According to r²SCAN, TiRu$_{3}$O$_{8}$ in Immm, orthorhombic has a density of states within about 0.4 eV of the Fermi level of 0.627 states/eV per atom.
At the PBEsol+D3 level, a two-dimensional (2D) nanosheet of ZnO shows an electron affinity of 3.46 eV.